We ran revPBE on CoPt2Ni (Pmmm) (+3% biaxial strain in the (100) plane, other dimensions held) and found that its net moment is 0.85 μB per atom.

We ran PBE on trigonal CoAg2Al (P3m1) (antiferromagnetic order between adjacent (10-10) planes) and found that its net moment is 0.00 μB per atom.

When orthorhombic Fe3Co3Ni2 (Pmmm) is calculated with PBEsol, the net moment is 1.74 μB per atom.

We ran PBEsol0 on rhombohedral MnCdTe2 (R3m) (antiferromagnetic order between adjacent (10-11) planes) and found that its net moment is 0.00 μB per atom.